Simulation summary

| formula | system | functional | remark | transition level above valence band of In0.5Ga0.5As (+1/0) [eV] |
|---|---|---|---|---|
| oxygen vacancy near the interface between Al2O3 and As-terminated In0.5Ga0.5As(001) | 5.2 Å into the amorphous Al2O3 from interface 1, the upper As-terminated (001) face of In0.5Ga0.5As against Al2O3, at a site bonded to 3 Al | TASK | one site in one model; the glass itself may hold the carrier; the same calculation in HSE06 missed its lab check | 0.08 |